Computed values

compound & space group & method & remark & result \\
\hline
Ni₄Sc₂Zn₃ & Cmce, No. 64 & r2SCAN meta-GGA & - & mean Bader charge (Sc) 1.57 e; mean Bader charge (Ni) -0.67 e; mean Bader charge (Zn) -0.15 e \\
O₆Sr₂YZr & P2₁/c, No. 14 & r2SCAN meta-GGA & - & magnetisation 0.079 T; spin polarisation at Fermi level -100 % \\
Ac₂PmS₆Tl₃ & C2/m, No. 12 & r2SCAN+rVV10 & 4f levels left out & energy above hull 35 meV/atom; density 6.57 g/cm³; formation energy with spin-orbit coupling -1.664 eV/atom \\
Br₈Sn₂Zr & C2/m, No. 12 & r2SCAN+rVV10 & - & energy above hull 45 meV/atom; cohesive energy 3.38 eV/atom; density 4.50 g/cm³; formation energy with spin-orbit coupling -1.120 eV/atom \\